At the SevenNet-0 (machine-learned potential) level, Sc<sub>2</sub>ZnGeO<sub>6</sub> (#148) shows a frequency of the lowest Γ-point optical mode (negative values denote imaginary frequencies) of 116.4 cm⁻¹.

According to r²SCAN, InGa<sub>2</sub>P<sub>2</sub>Sb (#44) (-0.75% uniaxial strain along [010]) has a frequency of the lowest Γ-point optical mode (negative values denote imaginary frequencies) of 49.77 cm⁻¹.

At the PBEsol level, weberite-type La3TaO7 (Cmcm) (-1% uniaxial strain along [010]) shows a frequency of the lowest Γ-point optical mode (negative values denote imaginary frequencies) of 22.41 cm⁻¹, an average ε<sub>∞</sub> of 4.932 and an isotropically averaged refractive index n(λ → ∞) of 2.221.

According to PBEsol, Y2TiNbSi2 (P-4m2) has a frequency of the lowest Γ-point optical mode (negative values denote imaginary frequencies) of 126.6 cm⁻¹.

At the SevenNet-0 (machine-learned potential) level, the Ba-Pt-Al compound BaPt<sub>2</sub>Al<sub>2</sub> (#139) shows a frequency of the lowest Γ-point optical mode (negative values denote imaginary frequencies) of 59.07 cm⁻¹.

At the HSE06 level, KTlI2 (R3m) (+3% uniaxial strain along [11-20]) shows a frequency of the lowest Γ-point optical mode (negative values denote imaginary frequencies) of 33.40 cm⁻¹.

At the SOGGA11 level, barium gold phosphide (Ba<sub>2</sub>AuP) (#225) shows a frequency of the lowest Γ-point optical mode (negative values denote imaginary frequencies) of 49.28 cm⁻¹ and a birefringence n<sub>∥</sub> − n<sub>⊥</sub> relative to the optic axis of 0.000.

At the r²SCAN level, the Mg-Y-Al-Sn compound MgYAlSn<sub>2</sub> (#156) shows a frequency of the lowest Γ-point optical mode (negative values denote imaginary frequencies) of 79.29 cm⁻¹.

According to MACE-MPA-0 (machine-learned potential), the Zr-Ni-Al compound ZrNi<sub>6</sub>Al (#123) (+3% biaxial strain in the (110) plane) has a frequency of the lowest Γ-point optical mode (negative values denote imaginary frequencies) of 116.5 cm⁻¹.

At the PBEsol level, ScGe<sub>2</sub>TaO<sub>8</sub> (#119) shows a frequency of the lowest Γ-point optical mode (negative values denote imaginary frequencies) of 99.62 cm⁻¹, an average ε<sub>∞</sub> of 4.759, a mean κ<sub>lat</sub> (T = 300 K) of 8.578 W/mK, a κ<sub>L</sub> perpendicular to c at 300 K of 8.064 W/mK, a c-axis component of the lattice thermal conductivity tensor at 300 K of 9.605 W/mK and an orientation-averaged phonon thermal conductivity at 300 K for isotopically pure material of 8.618 W/mK.

According to PET-OMat-S (machine-learned potential), Cd<sub>3</sub>Zn<sub>2</sub>Se<sub>2</sub>Te<sub>3</sub> (#160) (+0.75% biaxial strain in the (0001) plane) has a frequency of the lowest Γ-point optical mode (negative values denote imaginary frequencies) of 23.31 cm⁻¹.

At the PET-OMat-S (machine-learned potential) level, magnesium mercury sulfide (Mg<sub>3</sub>HgS<sub>4</sub>) (#65) shows a frequency of the lowest Γ-point optical mode (negative values denote imaginary frequencies) of 59.71 cm⁻¹.